We ran r2SCAN+U on Ti2OsO6 in P21/c and found that its magnetic moment is 0.00 μB/atom.
We ran r2SCAN on Cr2InSi in Amm2 (remark: the magnetic order is undecided) and found that its magnetic moment is 0.46 μB/atom.
We ran r2SCAN+rVV10 on ZrW2O7 in Pc and found that its magnetic moment is 0.01 μB/atom.
When BS3SbSe in Pbca is calculated with r2SCAN+rVV10, the magnetic moment is 0.00 μB/atom.